First-principles data

1. gallium arsenide (space group F4̄3m), Mg substituting for Ga at the As core of the full 60° dislocation, Burgers vector 1/2⟨110⟩, line along ⟨110⟩, glide plane (111), core structure: glide set, with a 5/7 ring and a single period, one defect per 16.0 Å of line: HSE06 on r2SCAN geometries (remark: the same calculation in r2SCAN missed its lab check in Si; includes the potential of a charged line, which depends on the cell) segregation energy to the dislocation for charge state -1, sign chosen so that positive means attraction 0.71 eV
2. silicon (space group Fd3̄m), Cr on an interstitial site at the Shockley partial with a 90° angle between Burgers vector and dislocation line, Burgers vector 1/6⟨112⟩, line along ⟨110⟩, glide plane (111), core structure: glide set, with the double-period reconstruction, one defect per 15.4 Å of line: r2SCAN (remark: this method missed its lab check) binding energy to the dislocation (positive = attractive) at a Fermi level 0.07 eV above the VBM 0.40 eV, binding energy to the dislocation (positive = attractive) at a Fermi level 0.59 eV above the VBM 0.40 eV
3. silicon carbide (space group P6₃mc), Al substituting for Si at the 90° Si-core basal Shockley partial, 4H polytype, Burgers vector 1/3⟨1-100⟩, line along ⟨11-20⟩, glide plane (0001), core structure: glide set, with the double-period reconstruction, one defect per 12.3 Å of line: HSE06 on r2SCAN geometries (remark: the same calculation in r2SCAN missed its lab check in Si) binding energy to the dislocation (positive = attractive) at a Fermi level 0.6 eV above the VBM 1.80 eV, binding energy to the dislocation (positive = attractive) at a Fermi level 2.91 eV above the VBM 0.59 eV